{"compound": "NiSr2H5", "space_group": "I4mm", "system": "neutral strontium self-interstitial (Sr(i)), 32-atom cell", "method": "DFT (PBEsol)", "DOS near EF (about ±0.4 eV) [states/eV per atom]": 0.221, "spin polarisation in the vicinity of the Fermi level [%]": -4.85, "maximum site-projected spin moment [Bohr magnetons]": 0.286}
{"compound": "WTe2", "space_group": "P-6m2", "system": "2D sheet, 1 layer", "method": "HISS+SOC", "conduction band minimum below the vacuum level [eV]": 3.6}
{"compound": "ordered TaSi0.5Ge0.5", "space_group": "Pmm2", "system": "neutral antisite tantalum on the silicon sublattice (Ta(Si)), 32-atom cell", "method": "MS-PBEl", "DOS near EF (about ±0.4 eV) [states/eV per atom]": 0.435}
{"compound": "Al6Au3Co", "space_group": "P3m1", "method": "HSE06 hybrid DFT", "DOS near EF (about ±0.2 eV) [states/eV per atom]": 0.151}
{"compound": "Al3GaSb4", "space_group": "P-43m", "method": "PET-MAD-S 1.6 (machine-learned potential)", "formation energy [eV atom⁻¹]": -0.3}
{"compound": "Ba4CuAu2Zn", "space_group": "Cm", "method": "DFT (PBEsol)", "formation energy [eV atom⁻¹]": -0.4}
{"compound": "pyrochlore Ca2Sb2O7", "system": "neutral antisite calcium on the antimony sublattice (Ca(Sb)), 44-atom cell, from the pure elements", "method": "DFT (PBEsol)", "defect formation enthalpy ΔHf [eV]": 1.9}
{"compound": "Fr3YLu2S6", "space_group": "C2/m", "method": "DFT (PBEsol)", "formation energy [eV atom⁻¹]": -1.8}
{"compound": "Sr2SbBr", "space_group": "I4_1/amd", "method": "DFT (PBEsol)", "C13 [GPa]": 9.71, "C33 [GPa]": 40.28, "C44 [GPa]": 12.07, "Poisson's ratio (Voigt–Reuss–Hill average)": 0.238, "speed of sound (longitudinal, polycrystalline) [km/s]": 3.365, "shear sound speed (polycrystalline) [km/s]": 1.974}
{"compound": "ZnCuIrY3Mg3", "space_group": "P3", "system": "neutral vacancy on the yttrium sublattice (V(Y)), 27-atom cell, from the pure elements", "method": "MACE-MPA-0 (machine-learned potential)", "defect formation enthalpy ΔHf [eV]": 2.7}
{"compound": "cubic Pt3Zr", "system": "(111)-oriented surface, 9.2 Å film", "method": "HSE06 hybrid DFT", "remark": "doubtful: it includes the strain energy of another functional's geometry", "γ_surf [J/m2]": 2.0}
{"compound": "Al8Cr", "space_group": "I4/mmm", "system": "(001)-oriented surface, 7.8 Å film", "method": "r2SCAN meta-GGA", "γ_surf [J/m2]": 1.2}
{"compound": "CuAuRb2Te2", "space_group": "C2/m", "method": "HSE06 hybrid DFT", "theoretical band-gap energy [eV]": 2.3}
{"compound": "SnPbS2", "space_group": "P3m1", "system": "neutral vacancy on the sulfur sublattice (V(S)) (next to 3 Pb), 36-atom cell", "method": "rev-vdW-DF2", "DOS near EF (about ±0.4 eV) [states/eV per atom]": 0.128}
{"compound": "PtLa", "system": "(110) slab, about 13 Å thick, with Sc for the outermost La", "method": "BLYP", "vacuum work function [eV]": 3.4}
{"compound": "WP4", "space_group": "C2/c", "system": "(001)-oriented surface, 10.9 Å film", "method": "PET-MAD-S 1.6 (machine-learned potential)", "γ_surf [J/m2]": 1.2}